DD-RSH-CAM predicts that Cu substituting for Ta (Cu_Ta) in ferroelectric LiTaO3 (R3c, #161) (remark: a further charge may be stable; the carriers may be the host's own; a charge may not be stable; this method missed its lab check) has a maximum stable charge state, q_max of 4 e.
r2SCAN with HSE06 band edges gives W substituting for In (W_In) in InAl3As4 (P-43m, #215) (an ordered alloy) (remark: a further charge may be stable) a maximum stable charge state, q_max of 1 e and a lowest stable charge state of -1 e.
r2SCAN+rVV10 with HSE06 band edges predicts that Pt substituting for Al (Pt_Al) in GaAlSb2 (P-4m2, #115) (an ordered alloy) (remark: a further charge may be stable) has a maximum stable charge state, q_max of 0.00 e.
HSE06 predicts that Re on Bi's site in BiSbTe3 (P2/m) (an ordered alloy) (remark: this method missed its lab check) has a maximum stable charge state, q_max of 1 e and a lowest stable charge state of 0.00 e.
HSE06 gives an Ar interstitial (Ar_i) in MgZnO2 (Pmc21, #26) (an ordered alloy) (remark: the carriers may be the host's own; a lower state may be missing; the guest may have taken a host atom's site; this method missed its lab check) a maximum stable charge state, q_max of 2 e.
HSE06 gives Fe on Hf's site in HfZrO4 (P-1) (an ordered alloy) (remark: the carriers may be the host's own; a charge may not be stable; this method missed its lab check) a maximum stable charge state, q_max of 3 e.
DD-RSH-CAM predicts that interstitial F in InAl3P4 (P-43m) (an ordered alloy) (remark: a lower state may be missing; this method missed its lab check) has a maximum stable charge state, q_max of 1 e and a lowest stable charge state of -1 e.
r2SCAN with HSE06 band edges gives interstitial Mn in wurtzite InN (P63mc) (remark: a lower state may be missing; a charge may not be stable; a further charge may be stable; this method missed its lab check) a maximum stable charge state, q_max of 3 e.